A15 Ta<sub>3</sub>Pt | r2SCAN meta-GGA | density ρ 17.80 g/cm^3 | cohesive energy (E<sub>coh</sub>) 7.85 eV per atom | N(E<sub>F</sub>) 1.227 per eV per atom
monoclinic wolframite ScNbO<sub>4</sub> | r2SCAN+rVV10 | density ρ 4.84 g/cm^3 | decomposition energy ΔE<sub>d</sub> (compound minus competing phases) -54 meV/atom | cohesive energy (E<sub>coh</sub>) 7.14 eV per atom
monoclinic CaFe<sub>5</sub>As<sub>3</sub> in P2<sub>1</sub>/m, No. 11 | r2SCAN meta-GGA | density ρ 6.64 g/cm^3 | decomposition energy ΔE<sub>d</sub> (compound minus competing phases) 41 meV/atom | cohesive energy (E<sub>coh</sub>) 4.09 eV per atom | N(E<sub>F</sub>) 0.40 per eV per atom
orthorhombic Cu<sub>7</sub>Ag in Pmmm, No. 47 | BEEF-vdW | density ρ 8.69 g/cm^3 | N(E<sub>F</sub>) 0.30 per eV per atom